Relaxed structures from a DFT study of As on Te's site in BiSbTe3 (P2/m)

They can include metastable forms and reference structures, such as a clean host or a free molecule. Learned potentials proposed many of the starting structures, and made any amorphous part.

A periodic cell (AsBi10Sb10Te29, charge -1), relaxed in r2SCAN+rVV10:
50
Lattice="-7.5259 8.6777 0.0044 5.0161 4.3389 10.3884 2.5098 8.6777 -10.3928" pbc="T T T"
Bi -2.488 13.039 -8.381
Sb 1.451 10.871 -8.278
Te 0.142 8.663 -6.7
As 3.706 10.863 -6.701
Te 0.119 13.016 -6.697
Te -3.788 15.201 -6.642
Te -1.222 6.5 -3.76
Te -1.218 10.842 -3.771
Te -1.216 15.175 -3.769
Te 2.423 8.704 -3.717
Te -5.102 13.032 -3.705
Te 2.433 13.018 -3.715
Sb 1.245 6.493 -2.009
Bi -2.515 8.666 -2.029
Sb -6.294 10.841 -2.015
Sb 1.25 10.83 -2.029
Bi -2.499 13.011 -2.03
Bi 5.038 13.001 -2.049
Sb 1.29 15.172 -1.987
Bi -2.509 17.302 -2.024
Te 0.01 4.354 -0.021
Te -3.771 6.512 -0.032
Te 0.006 8.676 -0.018
Te 3.766 10.84 -0.009
Te -3.76 10.851 -0.017
Te 0.013 13.015 -0.002
Te -3.757 15.177 -0.026
Te 3.754 15.181 -0.031
Te 0.013 17.348 -0.015
Sb -1.267 6.532 1.98
Bi 2.503 8.662 2.014
Sb -1.243 10.861 1.981
Sb 6.307 10.859 1.982
Bi 2.538 13.042 2.016
Sb -1.258 15.171 1.974
Bi 2.401 4.212 2.131
Bi -5.114 8.849 2.138
Te -2.437 8.687 3.683
Te 5.114 8.66 3.67
Te 1.232 10.846 3.73
Te -2.426 12.978 3.681
Te 1.227 15.195 3.73
Te 1.193 6.495 3.751
Te 3.793 6.503 6.624
Te -3.73 10.84 6.621
Te -0.09 8.678 6.684
Te -0.085 13.038 6.686
Bi 2.489 8.691 8.39
Sb -1.281 10.836 8.371
Te -2.505 13.013 10.365

A periodic cell (AsBi10Sb10Te29, charge +1), relaxed in r2SCAN+rVV10:
50
Lattice="-7.5259 8.6777 0.0044 5.0161 4.3389 10.3884 2.5098 8.6777 -10.3928" pbc="T T T"
Bi -2.483 13.02 -8.406
Sb 1.335 10.762 -7.988
Te -0.003 8.604 -6.649
Te 0.061 12.996 -6.649
Te -3.822 15.074 -6.61
As 3.549 10.622 -6.302
Te 2.694 9.138 -4.231
Te -1.215 6.49 -3.762
Te -1.224 10.874 -3.766
Te -1.206 15.163 -3.762
Te -5.136 12.938 -3.693
Te 2.449 13.155 -3.728
Sb 1.306 10.958 -2.194
Bi -2.42 17.432 -2.233
Sb 1.147 6.303 -1.992
Bi -2.459 8.699 -1.984
Sb -6.313 10.75 -2.04
Bi -2.53 12.984 -1.976
Bi 5.069 13.029 -2.01
Sb 1.266 15.201 -1.964
Te 0.062 4.428 -0.13
Te 0.02 12.959 -0.069
Te -3.765 6.525 0.004
Te 0.005 8.671 0.021
Te -3.782 10.804 0.018
Te 3.766 10.824 -0.022
Te 3.795 15.186 -0.025
Te -0.073 17.346 -0.006
Te 0.007 21.665 0.002
Te 3.714 6.409 0.106
Sb -1.238 6.567 1.947
Sb -1.282 10.801 1.927
Sb 6.262 10.828 1.943
Bi 2.579 4.44 2.05
Bi 2.502 8.74 2.048
Bi 2.465 12.997 1.964
Sb -1.213 15.208 2.049
Bi -5.2 8.747 2.306
Te -2.436 8.659 3.684
Te 5.114 8.654 3.703
Te 1.198 10.865 3.749
Te -2.417 12.985 3.7
Te 1.229 15.173 3.738
Te 1.224 6.533 3.754
Te 3.791 6.489 6.609
Te -3.621 10.902 6.595
Te -0.103 8.686 6.688
Te -0.061 12.99 6.698
Bi 2.431 8.672 8.358
Sb -1.227 10.876 8.457

A periodic cell (AsBi10Sb10Te29, charge -1), relaxed in r2SCAN+rVV10:
50
Lattice="-7.5259 8.6777 0.0044 5.0161 4.3389 10.3884 2.5098 8.6777 -10.3928" pbc="T T T"
Sb 1.268 10.86 -8.389
Bi -2.524 13.045 -8.348
Te 0.088 8.671 -6.687
Te 3.749 10.849 -6.68
Te 0.089 13.004 -6.689
Te -3.769 15.254 -6.679
Te -1.252 6.566 -3.731
Te 2.413 8.692 -3.705
Te -1.242 10.844 -3.712
Te -5.104 13.009 -3.655
Te 2.416 13.021 -3.696
Te -1.248 15.127 -3.714
Sb 1.197 6.498 -2.029
Sb 1.244 10.84 -1.992
Bi 5.045 13.027 -2.044
Sb 1.222 15.174 -2.002
Bi -2.497 17.333 -2.04
Bi -2.572 8.787 -1.863
Bi -2.574 12.908 -1.891
Sb -6.139 10.845 -1.826
Te -0.018 4.344 -0.01
Te -3.767 6.481 0.002
Te 3.767 6.535 -0.003
Te 0.008 8.666 0.011
As -3.777 10.844 -0.016
Te 3.759 10.847 -0.003
Te 0.001 13.024 0.005
Te 7.519 13.006 -0.008
Te 3.759 15.185 -0.007
Te -0.004 17.356 0.001
Bi 2.562 4.243 1.876
Bi -4.936 8.8 1.864
Sb -1.336 10.854 1.881
Sb -1.196 6.524 2.023
Sb 6.316 10.87 2.01
Bi 2.493 13.025 2.02
Sb -1.251 15.206 1.989
Bi 2.492 8.701 2.05
Te 1.251 6.455 3.723
Te -2.424 8.682 3.666
Te 5.11 8.671 3.704
Te 1.137 10.863 3.717
Te -2.434 12.988 3.657
Te 1.203 15.19 3.761
Te -3.713 10.841 6.629
Te 3.872 6.492 6.661
Te -0.098 8.681 6.68
Te -0.075 13.043 6.741
Bi 2.541 8.651 8.305
Sb -1.258 10.838 8.396

A periodic cell (AsBi10Sb10Te29, charge +1), relaxed in r2SCAN+rVV10:
50
Lattice="-7.5259 8.6777 0.0044 5.0161 4.3389 10.3884 2.5098 8.6777 -10.3928" pbc="T T T"
Sb 1.222 10.83 -8.392
Bi -2.494 13.027 -8.418
Te 0.053 8.587 -6.758
Te 0.075 13.011 -6.715
Te -3.787 15.205 -6.664
Te 3.572 10.725 -6.448
Te -1.083 10.707 -3.949
Te -1.056 15.273 -3.932
Te -1.222 6.513 -3.756
Te 2.444 8.595 -3.676
Te -5.114 13.031 -3.741
Te 2.458 13.024 -3.687
Te -1.227 19.48 -3.715
Bi -2.326 12.908 -2.355
Bi -2.431 8.677 -2.128
Bi -2.421 17.262 -2.123
Sb 1.297 10.796 -2.012
Bi 5.042 12.984 -1.983
Sb 1.269 15.206 -2.043
Sb 1.262 6.456 -1.945
Sb -6.218 10.962 -1.905
Te 0.031 13.023 -0.115
Te 0.007 0.027 0.018
Te -3.751 6.587 0.016
Te -0.002 8.672 -0.024
Te 3.75 10.759 -0.015
As -3.733 11.771 0.015
Te -3.765 14.526 0.008
Te 3.773 15.184 0.002
Te -0.012 17.301 -0.002
Te -0.016 4.346 0.095
Sb -1.474 11.025 1.748
Sb 6.256 10.833 1.917
Bi 2.481 12.96 1.977
Sb -1.273 6.603 2.053
Bi -5.099 8.728 2.138
Bi 2.399 8.668 2.115
Sb -1.204 15.155 2.059
Bi 2.304 4.284 2.368
Te -2.448 8.789 3.647
Te 5.1 8.649 3.664
Te 1.169 10.827 3.703
Te -2.421 12.977 3.752
Te 1.231 15.173 3.754
Te 1.094 6.62 3.943
Te 3.875 6.508 6.709
Te -0.035 8.763 6.738
Te -0.089 13.045 6.741
Bi 2.521 8.67 8.433
Sb -1.214 10.87 8.463

A periodic cell (AsBi10Sb10Te29, charge -1), relaxed in r2SCAN+rVV10:
50
Lattice="-7.5259 8.6777 0.0044 5.0161 4.3389 10.3884 2.5098 8.6777 -10.3928" pbc="T T T"
As 2.506 8.682 -10.389
Sb 1.331 10.73 -8.564
Bi -2.474 13.04 -8.322
Te 0.122 8.666 -6.769
Te 0.142 12.945 -6.75
Te 3.692 10.835 -6.688
Te -3.812 15.211 -6.66
Te -1.217 6.501 -3.774
Te -1.217 10.846 -3.776
Te -1.224 15.181 -3.774
Te 2.421 8.701 -3.681
Te -5.152 12.966 -3.623
Te 2.488 13.033 -3.635
Bi -2.519 13.001 -2.052
Sb 1.244 6.481 -2
Bi -2.487 8.667 -2.04
Sb 1.25 10.861 -1.99
Sb 1.254 15.177 -2.021
Bi -2.492 17.343 -2.034
Bi 5.144 13.013 -1.904
Sb -6.367 10.731 -1.834
Te -0.003 4.357 -0.012
Te -3.747 6.502 0.006
Te 3.76 6.511 -0.005
Te 0.002 8.684 -0.001
Te 3.753 10.839 -0.003
Te -3.757 10.857 0
Te -0.004 13.017 -0.006
Te 3.743 15.2 -0.009
Te 0.005 17.337 0.012
Sb 6.374 10.962 1.835
Bi -5.14 8.686 1.912
Bi 2.492 4.354 2.028
Sb -1.251 6.516 2.02
Bi 2.521 8.694 2.043
Sb -1.245 10.843 1.991
Bi 2.488 13.033 2.032
Sb -1.238 15.218 2.008
Te -2.484 8.671 3.633
Te 5.146 8.725 3.627
Te -2.421 13.001 3.681
Te 1.218 6.515 3.768
Te 1.214 10.853 3.768
Te 1.218 15.199 3.772
Te 3.808 6.483 6.664
Te -3.693 10.866 6.687
Te -0.145 8.763 6.759
Te -0.126 13.03 6.765
Bi 2.483 8.665 8.326
Sb -1.329 10.957 8.561

A periodic cell (AsBi10Sb10Te29, charge +1), relaxed in r2SCAN+rVV10:
50
Lattice="-7.5259 8.6777 0.0044 5.0161 4.3389 10.3884 2.5098 8.6777 -10.3928" pbc="T T T"
Bi -2.536 13.094 -8.313
Sb 1.087 10.78 -8.074
Te -3.801 15.305 -6.656
Te 3.71 10.805 -6.575
Te -0.044 8.53 -6.514
Te 0.009 13.12 -6.523
Te -4.965 13.189 -3.883
Te -1.217 6.439 -3.755
Te -1.185 10.847 -3.748
Te -1.144 15.237 -3.728
Te 2.404 8.654 -3.623
Te 2.508 13.014 -3.628
Sb -6.124 10.725 -2.296
Sb 1.294 6.43 -2.132
Bi -2.49 13.041 -2.086
Bi -2.45 8.641 -2.037
Bi 5.103 13.105 -1.95
Bi -2.443 17.352 -1.967
Sb 1.26 10.829 -1.923
Sb 1.246 15.156 -1.926
Te -3.722 10.869 -0.087
As 0.008 0.969 -0.048
Te 0.001 3.687 0.022
Te -3.758 6.504 -0.012
Te -0.012 8.656 0.01
Te 3.779 10.87 -0.002
Te -0.003 13.026 0.001
Te -3.779 15.144 0.014
Te 0.015 17.368 0.014
Te 3.732 15.196 0.08
Bi -5.259 8.822 1.779
Sb -1.263 10.796 1.934
Sb -1.22 15.182 1.93
Bi 2.466 8.678 1.974
Bi 2.452 12.998 2.039
Bi 2.537 4.317 2.096
Sb -1.313 6.501 2.093
Sb 6.245 10.877 2.135
Te -2.5 8.631 3.598
Te 5.129 8.693 3.645
Te 1.163 10.794 3.713
Te -2.42 12.992 3.7
Te 1.204 15.195 3.749
Te 1.223 6.513 3.768
Te 0.015 12.868 6.536
Te 3.809 6.516 6.568
Te -0.097 8.701 6.711
Te -3.736 10.854 6.655
Sb -1.225 10.816 8.287
Bi 2.543 8.624 8.414

A periodic cell (AsBi20Sb20Te59, charge -1), relaxed in r2SCAN+rVV10:
100
Lattice="10.0357 4.3389 -10.3972 -2.5098 13.0166 10.3928 12.5419 4.3389 10.384" pbc="T T T"
Te 7.626 4.34 -6.671
As 11.213 6.512 -6.663
Te 13.855 6.515 -3.759
Te 9.983 4.358 -3.705
Te 6.341 6.505 -3.747
Te 9.985 8.656 -3.7
Bi 5.019 4.336 -2.01
Sb 8.775 6.511 -1.999
Sb 16.297 6.515 -2.009
Bi 12.575 8.713 -2.038
Sb 8.764 10.839 -2.016
Te 3.76 2.172 0.002
Te 7.526 4.338 0.001
Te 3.752 6.493 -0.004
Te 11.294 6.515 0.011
Te 7.525 8.67 0.011
Te 15.061 8.684 0.015
Te 11.29 10.853 0.021
Te 7.528 13.01 0.005
Te 15.061 13.029 0.019
Te 7.533 17.353 0.004
Bi 10.024 4.347 2.026
Sb 6.253 6.49 1.998
Sb 13.817 6.516 1.995
Bi 2.493 8.641 2.039
Bi 10.017 8.68 2.038
Bi 17.584 8.695 2.026
Sb 6.284 10.842 1.999
Sb 13.814 10.857 1.994
Bi 17.579 13.007 2.034
Bi 10.025 13.052 2.031
Sb 6.292 15.195 2.003
Sb 13.788 15.21 1.996
Bi 2.397 4.192 2.172
Sb 21.524 10.847 2.151
Bi 9.926 17.506 2.164
Te 5.062 4.324 3.715
Te 5.079 8.669 3.695
Te 12.612 8.686 3.694
Te 5.085 13.017 3.692
Te 12.609 13.036 3.692
Te 20.168 13.025 3.717
Te 16.242 15.193 3.746
Te 12.592 17.388 3.706
Te 1.174 6.494 3.79
Te 8.7 6.508 3.754
Te 16.253 6.522 3.751
Te 8.714 10.865 3.756
Te 16.254 10.857 3.758
Te 8.701 15.211 3.781
Te 11.353 6.503 6.644
Te 3.827 10.845 6.649
Te 11.355 10.841 6.639
Te 3.824 15.181 6.643
Te 11.354 15.19 6.636
Te 18.876 15.174 6.64
Te 7.461 4.344 6.718
Te 3.824 6.524 6.655
Te -0.068 8.679 6.717
Te 7.459 8.676 6.714
Te 14.982 8.672 6.701
Te 7.457 13.015 6.702
Te 14.983 13.017 6.701
Te 14.986 17.353 6.701
Bi 10.049 4.343 8.384
Sb 6.291 6.523 8.448
Sb 13.785 6.506 8.405
Bi 2.504 8.709 8.406
Bi 10.05 8.672 8.381
Sb 13.785 10.832 8.415
Sb -1.261 10.854 8.429
Sb 6.257 10.85 8.399
Bi 2.508 13.021 8.387
Bi 10.049 13.015 8.36
Bi 17.546 12.977 8.4
Sb 6.257 15.197 8.386
Sb 13.788 15.179 8.394
Bi 17.578 17.344 8.354
Bi 10.047 17.368 8.367
Te 8.771 6.515 10.376
Te 12.549 8.684 10.385
Te 1.249 10.863 10.4
Te 8.783 10.852 10.397
Te 5.02 13.031 10.391
Te 12.541 13.014 10.391
Te 8.78 15.19 10.389
Te 16.297 15.179 10.397
Te 12.541 17.358 10.397
Te 16.303 19.523 10.396
Sb 11.305 10.839 12.401
Bi 7.51 13.02 12.427
Sb 3.758 15.195 12.399
Sb 11.297 15.185 12.387
Bi 15.037 17.35 12.425
Te 10.098 13.021 14.085
Te 6.2 15.195 14.148
Te 13.73 15.175 14.142
Te 10.101 17.359 14.082
Te 8.848 15.184 17.041
Te 12.473 17.352 17.098

A periodic cell (AsBi20Sb20Te59, charge +1), relaxed in r2SCAN+rVV10:
100
Lattice="10.0357 4.3389 -10.3972 -2.5098 13.0166 10.3928 12.5419 4.3389 10.384" pbc="T T T"
Te 7.517 4.272 -6.644
As 11.093 6.309 -6.327
Te 10.232 4.797 -4.254
Te 6.305 6.505 -3.801
Te 13.952 6.566 -3.824
Te 9.974 8.781 -3.76
Sb 8.802 6.622 -2.188
Sb 16.34 6.523 -2.051
Bi 12.598 8.736 -2.082
Bi 5.024 4.282 -2.01
Sb 8.784 10.905 -2.036
Te 11.298 6.515 -0.069
Te 7.538 8.614 -0.076
Te 11.294 10.857 -0.051
Te 3.753 2.143 -0.011
Te 7.532 4.343 -0.022
Te 15.05 8.68 -0.042
Te 7.51 13.018 0.01
Te 7.537 17.348 0.024
Te 3.735 6.45 0.067
Sb 13.791 6.496 1.928
Sb 13.831 10.825 1.949
Sb 6.277 15.162 1.946
Bi 10.043 4.345 1.966
Bi 2.567 4.435 1.977
Sb 6.348 6.512 1.973
Bi 2.49 8.72 2.047
Bi 10.044 8.662 1.963
Bi 17.535 8.694 1.985
Sb 6.275 10.83 1.998
Bi 10.012 13.009 1.985
Bi 17.568 13.016 1.988
Sb 13.763 15.153 2.076
Bi 9.894 17.422 2.285
Sb 21.445 10.744 2.355
Te 12.619 8.694 3.64
Te 5.065 12.992 3.65
Te 5.109 4.366 3.666
Te 1.196 6.504 3.74
Te 8.757 6.521 3.723
Te 16.225 6.515 3.703
Te 5.096 8.676 3.679
Te 8.731 10.842 3.714
Te 16.228 10.858 3.716
Te 12.611 13.014 3.678
Te 20.125 13.021 3.724
Te 16.251 15.204 3.722
Te 12.615 17.378 3.702
Te 8.694 15.114 3.776
Te 3.849 6.544 6.626
Te 11.367 6.503 6.62
Te 3.821 10.833 6.598
Te 11.366 10.834 6.621
Te 3.816 15.148 6.628
Te 11.377 15.179 6.577
Te 18.87 15.215 6.582
Te 7.501 4.35 6.693
Te 7.484 8.64 6.663
Te 14.977 8.643 6.699
Te -0.082 8.693 6.693
Te 7.449 12.981 6.672
Te 14.98 13 6.673
Te 15.001 17.347 6.664
Bi 10.096 17.44 8.193
Sb 6.268 10.769 8.32
Bi 2.442 12.98 8.327
Bi 10.05 13.027 8.334
Bi 17.581 13.066 8.254
Sb 13.794 15.164 8.346
Bi 17.563 17.387 8.326
Bi 10.076 4.362 8.374
Sb 6.309 6.513 8.427
Sb 13.785 6.506 8.396
Bi 2.503 8.716 8.361
Bi 10.059 8.666 8.356
Sb 13.734 10.781 8.414
Sb 6.179 15.011 8.429
Sb -1.288 10.884 8.462
Te 5.055 13.082 10.264
Te 8.798 15.205 10.341
Te 12.497 17.356 10.316
Te 8.796 6.517 10.374
Te 5.033 8.705 10.364
Te 12.55 8.662 10.37
Te 8.787 10.849 10.358
Te 1.248 10.892 10.394
Te 12.537 13.001 10.373
Te 16.294 15.156 10.369
Te 16.318 19.526 10.381
Sb 11.315 10.822 12.348
Sb 11.277 15.183 12.338
Sb 3.783 15.255 12.341
Bi 7.552 13.043 12.387
Bi 15.013 17.358 12.381
Te 10.104 13.015 14.046
Te 10.1 17.365 14.037
Te 6.216 15.212 14.099
Te 13.705 15.21 14.125
Te 8.848 15.19 17.025
Te 12.423 17.326 17.068

A periodic cell (AsBi10Sb10Te29, charge +1), relaxed in r2SCAN+rVV10:
50
Lattice="-7.5259 8.6777 0.0044 5.0161 4.3389 10.3884 2.5098 8.6777 -10.3928" pbc="T T T"
Bi -2.547 12.9 -8.43
Sb 1.384 10.952 -8.046
Te 0.038 8.645 -6.676
Te 0.008 13.057 -6.692
Te -3.8 15.15 -6.706
As 3.548 11.076 -6.272
Te 2.635 12.604 -4.271
Te -1.244 10.8 -3.852
Te -1.256 6.477 -3.801
Te 2.385 8.521 -3.826
Te -1.233 15.168 -3.79
Te -5.133 12.987 -3.731
Sb 1.285 10.705 -2.273
Bi 5.061 12.892 -2.221
Bi -2.519 8.68 -2.064
Bi -2.503 12.987 -2.1
Bi -2.608 17.224 -2.079
Sb 1.169 6.389 -2.002
Sb -6.268 10.839 -1.974
Sb 1.227 15.345 -1.888
Te 0.007 8.684 -0.086
Te 3.763 10.822 -0.1
Te -3.79 15.115 -0.055
Te 3.762 15.172 -0.067
Te 0.001 17.268 -0.147
Te -0.026 4.308 -0.03
Te -3.763 6.526 0.028
Te -3.808 10.86 -0.044
Te -0.024 12.97 -0.043
Bi -4.974 8.544 1.834
Bi 2.546 8.698 1.927
Sb -1.242 10.86 1.906
Bi 2.465 12.998 1.901
Sb -1.298 15.096 1.9
Sb -1.186 6.574 1.973
Sb 6.247 10.924 2.055
Bi 2.32 4.242 2.285
Te -2.444 8.642 3.614
Te 5.102 8.65 3.631
Te -2.446 12.963 3.641
Te 1.198 10.836 3.673
Te 1.175 15.12 3.681
Te 1.231 6.605 3.775
Te 3.834 6.456 6.518
Te -3.668 10.763 6.572
Te -0.11 8.663 6.663
Te -0.099 13.042 6.656
Bi 2.542 8.54 8.209
Sb -1.293 10.926 8.34
Te -2.55 12.954 10.272

A periodic cell (AsBi10Sb10Te29, charge +1), relaxed in HSE06 with forces of up to 0.15 eV/Å left:
50
Lattice="-7.5259 8.6777 0.0044 5.0161 4.3389 10.3884 2.5098 8.6777 -10.3928" pbc="T T T"
Bi -2.473 13.016 -8.407
Sb 1.318 10.755 -7.951
Te 0.001 8.595 -6.669
Te 0.047 12.977 -6.646
Te -3.83 15.073 -6.64
As 3.539 10.608 -6.296
Te 2.712 9.184 -4.266
Te -1.239 6.479 -3.739
Te -1.218 10.873 -3.741
Te -5.142 12.915 -3.686
Te 2.436 13.163 -3.708
Te -1.195 15.164 -3.735
Sb 1.307 10.983 -2.212
Bi -2.4 17.442 -2.243
Sb -6.31 10.743 -2.053
Sb 1.12 6.26 -2.009
Bi -2.463 8.698 -1.969
Bi -2.532 12.972 -1.965
Bi 5.076 13.032 -1.981
Sb 1.273 15.205 -1.966
Te 0.063 4.439 -0.143
Te 0.026 12.938 -0.079
Te -3.761 6.521 -0.001
Te -0.016 8.659 0.044
Te -3.766 10.809 0.017
Te 3.768 10.823 -0.01
Te 3.788 15.179 -0.03
Te -0.081 17.353 -0.009
Te 0.014 21.649 -0.01
Te 3.704 6.401 0.112
Sb -1.229 6.595 1.943
Sb -1.286 10.809 1.922
Sb 6.26 10.825 1.913
Bi 2.617 4.485 2.036
Bi 2.504 8.75 2.048
Bi 2.466 12.998 1.957
Sb -1.216 15.214 2.057
Bi -5.212 8.731 2.318
Te 1.22 6.551 3.73
Te -2.436 8.667 3.662
Te 5.124 8.655 3.676
Te 1.204 10.871 3.725
Te -2.397 12.994 3.692
Te 1.22 15.178 3.712
Te 3.796 6.48 6.642
Te -3.607 10.903 6.63
Te -0.108 8.671 6.707
Te -0.073 12.986 6.716
Bi 2.416 8.669 8.367
Sb -1.221 10.878 8.468

A periodic cell (AsBi10Sb10Te29, charge -1), relaxed in HSE06:
50
Lattice="-7.5259 8.6777 0.0044 5.0161 4.3389 10.3884 2.5098 8.6777 -10.3928" pbc="T T T"
Bi -2.492 13.044 -8.394
Sb 1.461 10.881 -8.284
Te 0.138 8.673 -6.737
As 3.701 10.863 -6.73
Te 0.12 13.021 -6.731
Te -3.807 15.206 -6.678
Te -1.209 6.497 -3.722
Te 2.428 8.697 -3.683
Te -1.202 10.836 -3.731
Te -5.104 13.024 -3.664
Te 2.436 13.008 -3.681
Te -1.212 15.173 -3.734
Sb 1.239 6.486 -1.999
Bi -2.508 8.66 -2.014
Sb -6.3 10.832 -2.007
Sb 1.251 10.82 -2.023
Bi -2.491 13.013 -2.02
Bi 5.047 12.999 -2.035
Sb 1.287 15.164 -1.979
Bi -2.503 17.292 -2.01
Te 0.011 4.358 -0.028
Te -3.762 6.504 -0.034
Te 0.008 8.675 -0.016
Te -3.756 10.85 -0.018
Te 3.765 10.84 -0.006
Te 0.011 13.015 -0.002
Te -3.749 15.186 -0.03
Te 3.74 15.182 -0.04
Te 0.014 17.348 -0.016
Sb -1.263 6.542 1.975
Bi 2.496 8.667 2.001
Sb -1.242 10.869 1.975
Sb 6.309 10.868 1.973
Bi 2.532 13.045 2
Sb -1.254 15.178 1.963
Bi 2.384 4.212 2.117
Bi -5.125 8.854 2.126
Te -2.439 8.695 3.649
Te 5.109 8.664 3.628
Te -2.431 12.985 3.643
Te 1.18 6.5 3.714
Te 1.219 10.85 3.692
Te 1.215 15.198 3.69
Te 3.81 6.502 6.661
Te -0.087 8.674 6.722
Te -3.716 10.837 6.662
Te -0.082 13.029 6.723
Bi 2.491 8.693 8.406
Sb -1.283 10.829 8.384
Te -2.502 13.008 10.364

A periodic cell (AsBi10Sb10Te29, net moment 1 μB), relaxed in HSE06:
50
Lattice="-7.5259 8.6777 0.0044 5.0161 4.3389 10.3884 2.5098 8.6777 -10.3928" pbc="T T T"
Bi -2.494 13.04 -8.385
Sb 1.44 10.885 -8.269
Te 0.14 8.678 -6.72
As 3.684 10.859 -6.728
Te 0.117 13.023 -6.712
Te -3.809 15.199 -6.663
Te -1.198 6.506 -3.736
Te 2.428 8.696 -3.702
Te -1.194 10.843 -3.741
Te -5.104 13.026 -3.686
Te 2.441 13.006 -3.699
Te -1.193 15.175 -3.747
Sb 1.246 6.483 -2.01
Bi -2.507 8.664 -2.022
Sb -6.291 10.832 -2.015
Sb 1.257 10.817 -2.032
Bi -2.493 13.011 -2.028
Bi 5.049 13 -2.045
Sb 1.293 15.156 -1.989
Bi -2.5 17.297 -2.02
Te 0.011 4.358 -0.024
Te -3.77 6.511 -0.03
Te 0.007 8.676 -0.016
Te -3.759 10.849 -0.017
Te 3.768 10.841 -0.005
Te 0.011 13.015 -0.003
Te -3.757 15.18 -0.027
Te 3.75 15.182 -0.036
Te 0.012 17.345 -0.014
Sb -1.269 6.545 1.98
Bi 2.499 8.666 2.008
Sb -1.25 10.87 1.978
Sb 6.306 10.872 1.981
Bi 2.526 13.042 2.008
Sb -1.261 15.184 1.973
Bi 2.398 4.221 2.13
Bi -5.121 8.847 2.133
Te 5.112 8.668 3.649
Te 1.171 6.493 3.73
Te -2.442 8.695 3.662
Te 1.209 10.844 3.704
Te -2.434 12.985 3.661
Te 1.202 15.191 3.703
Te -3.709 10.84 6.65
Te 3.821 6.508 6.65
Te -0.089 8.669 6.707
Te -0.087 13.027 6.707
Bi 2.496 8.691 8.393
Sb -1.276 10.826 8.376
Te -2.504 13.009 10.364

A periodic cell (AsBi10Sb10Te29, charge +1), relaxed in DD-RSH-CAM:
50
Lattice="-7.5259 8.6777 0.0044 5.0161 4.3389 10.3884 2.5098 8.6777 -10.3928" pbc="T T T"
Bi -2.481 13.022 -8.399
Sb 1.329 10.763 -7.971
Te 0.004 8.599 -6.65
Te 0.05 12.996 -6.64
Te -3.823 15.079 -6.616
As 3.555 10.614 -6.304
Te 2.687 9.155 -4.237
Te -1.227 6.498 -3.762
Te -1.223 10.872 -3.767
Te -1.202 15.15 -3.76
Te -5.127 12.931 -3.705
Te 2.444 13.154 -3.732
Sb 1.3 10.964 -2.198
Bi -2.415 17.429 -2.242
Sb 1.139 6.287 -2.004
Bi -2.463 8.698 -1.987
Sb -6.314 10.752 -2.05
Bi -2.53 12.978 -1.978
Bi 5.071 13.028 -2.008
Sb 1.268 15.198 -1.97
Te 0.061 4.431 -0.125
Te 0.019 12.956 -0.069
Te -3.761 6.517 -0.003
Te -0.001 8.669 0.028
Te -3.773 10.806 0.014
Te 3.766 10.822 -0.013
Te 3.795 15.182 -0.024
Te -0.073 17.348 -0.008
Te 0.014 21.658 -0.001
Te 3.705 6.406 0.105
Sb -1.279 10.804 1.932
Sb 6.265 10.828 1.942
Bi 2.593 4.456 2.05
Sb -1.234 6.578 1.953
Bi 2.465 13 1.972
Bi 2.502 8.74 2.057
Sb -1.216 15.208 2.056
Bi -5.195 8.738 2.308
Te 1.227 6.542 3.749
Te -2.44 8.663 3.675
Te 5.116 8.653 3.696
Te 1.205 10.871 3.744
Te -2.409 12.978 3.702
Te 1.229 15.177 3.739
Te 3.782 6.496 6.62
Te -3.623 10.905 6.604
Te -0.104 8.683 6.691
Te -0.068 12.99 6.697
Bi 2.427 8.672 8.354
Sb -1.227 10.875 8.454

A periodic cell (AsBi10Sb10Te29, charge -1), relaxed in DD-RSH-CAM:
50
Lattice="-7.5259 8.6777 0.0044 5.0161 4.3389 10.3884 2.5098 8.6777 -10.3928" pbc="T T T"
Bi -2.49 13.043 -8.384
Sb 1.459 10.878 -8.277
Te 0.138 8.669 -6.708
As 3.704 10.861 -6.703
Te 0.118 13.02 -6.703
Te -3.801 15.202 -6.645
Te -1.215 6.497 -3.756
Te -1.208 10.837 -3.765
Te -1.214 15.172 -3.766
Te 2.427 8.7 -3.711
Te -5.105 13.027 -3.692
Te 2.434 13.01 -3.709
Sb 1.238 6.49 -2.004
Bi -2.509 8.661 -2.025
Sb -6.301 10.836 -2.011
Sb 1.249 10.823 -2.027
Bi -2.493 13.013 -2.03
Bi 5.044 13 -2.046
Sb 1.286 15.166 -1.983
Bi -2.504 17.295 -2.02
Te 0.01 4.357 -0.026
Te -3.765 6.506 -0.035
Te 0.008 8.675 -0.016
Te 3.765 10.839 -0.005
Te -3.758 10.851 -0.018
Te 0.011 13.014 -0.002
Te -3.752 15.184 -0.03
Te 3.746 15.182 -0.037
Te 0.014 17.348 -0.016
Sb -1.261 6.539 1.978
Bi 2.498 8.665 2.011
Sb -1.241 10.865 1.978
Sb 6.311 10.864 1.977
Bi 2.533 13.045 2.011
Sb -1.253 15.176 1.967
Bi 2.39 4.215 2.129
Bi -5.119 8.849 2.138
Te 1.186 6.501 3.747
Te -2.436 8.691 3.677
Te 5.111 8.662 3.657
Te 1.224 10.849 3.725
Te -2.427 12.983 3.671
Te 1.219 15.198 3.723
Te 3.803 6.505 6.629
Te -3.725 10.836 6.627
Te -0.089 8.676 6.694
Te -0.085 13.033 6.696
Bi 2.49 8.693 8.395
Sb -1.286 10.832 8.379
Te -2.503 13.011 10.366
